Na_1 on Cu(110) by transition-state theory on r2SCAN+rVV10 (remark: this method missed its lab check on barriers; the prefactor is assumed, and may be tenfold off) => adatom-surface atom exchange rate per path at 25 °C 0.085 s⁻¹, adatom-surface atom exchange rate per path at 100 °C 39 s⁻¹, adatom-surface atom exchange rate per path at 250 °C 43000 s⁻¹, adatom-surface atom exchange rate per path at 400 °C 2.1e+06 s⁻¹
isolated Pt adatom on Al(111) under 3% biaxial compressive strain by transition-state theory on r2SCAN+rVV10 (remark: not checked against measurements; the prefactor is assumed, and may be tenfold off) => adatom-surface atom exchange rate per path at 25 °C 44000 s⁻¹, adatom-surface atom exchange rate per path at 100 °C 1.6e+06 s⁻¹, adatom-surface atom exchange rate per path at 250 °C 9.4e+07 s⁻¹, adatom-surface atom exchange rate per path at 400 °C 9e+08 s⁻¹
Pt_1 on Ag(100) by transition-state theory on PBEsol with r2SCAN+rVV10's prefactor (remark: the same calculation in r2SCAN+rVV10 missed its lab check on barriers; the prefactor is assumed, and may be tenfold off) => adatom-surface atom exchange rate per path at 25 °C 5200 s⁻¹, adatom-surface atom exchange rate per path at 100 °C 290000 s⁻¹, adatom-surface atom exchange rate per path at 250 °C 2.8e+07 s⁻¹, adatom-surface atom exchange rate per path at 400 °C 3.5e+08 s⁻¹
Fe_1 on Pd(100) by transition-state theory on r2SCAN+rVV10 with PBEsol's prefactor (remark: this method missed its lab check on barriers; the slab's magnetism may be an artefact; the prefactor is assumed, and may be tenfold off) => adatom-surface atom exchange rate per path at 25 °C 7.0 s⁻¹, adatom-surface atom exchange rate per path at 100 °C 1600 s⁻¹, adatom-surface atom exchange rate per path at 250 °C 790000 s⁻¹, adatom-surface atom exchange rate per path at 400 °C 2.5e+07 s⁻¹
Zr_1 on Mo(211) by transition-state theory on RPBE with r2SCAN+rVV10's prefactor (remark: the same calculation in r2SCAN+rVV10 missed its lab check on barriers; the prefactor is assumed, and may be tenfold off) => adatom-surface atom exchange rate per path at 25 °C 1.7e-11 s⁻¹, adatom-surface atom exchange rate per path at 100 °C 7.7e-07 s⁻¹, adatom-surface atom exchange rate per path at 250 °C 0.15 s⁻¹, adatom-surface atom exchange rate per path at 400 °C 130 s⁻¹
Fe_1 on Rh(110) by transition-state theory on PBEsol (remark: the same calculation in r2SCAN+rVV10 missed its lab check on barriers; the prefactor is assumed, and may be tenfold off) => adatom-surface atom exchange rate per path at 25 °C 0.052 s⁻¹, adatom-surface atom exchange rate per path at 100 °C 29 s⁻¹, adatom-surface atom exchange rate per path at 250 °C 40000 s⁻¹, adatom-surface atom exchange rate per path at 400 °C 2.2e+06 s⁻¹